| Compound | System | Method | Remark | ε(+1/0) − E_VBM (monoclinic ZrO2) [eV] | (+1/0) trap depth below the conduction band of monoclinic ZrO2 (E_C − E_T) [eV] | +1/0 CTL referenced to the VBM of amorphous SiO2 [eV] | (+1/0) charge transition level below the CBM of amorphous SiO2 [eV] |
|---|---|---|---|---|---|---|---|
| an O vacancy near the interface of monoclinic ZrO2(001) on amorphous SiO2 | 4.6 Å into the amorphous SiO2 from interface 2, at a site bonded to 2 Si | HSE06 | one site in one model; a metastable level; this method missed its lab check | 1.36 | 3.85 | 1.97 | 5.50 |